DFT results

Crystal, Symmetry, Case, Functional, Result
MgPb2TeO6, Fm-3m, +1% biaxial strain in the (001) plane, HSE06@PBE, calculated VBM–CBM gap 3.81 eV
BaSrZr₂O₆, Amm2, "[001] axis strained by +1%, remaining dimensions unchanged", SevenNet-l3i5 (machine-learned potential), "elastic strain energy 1.041 meV per atom; σ (uniaxial, tension positive) 2.177 GPa"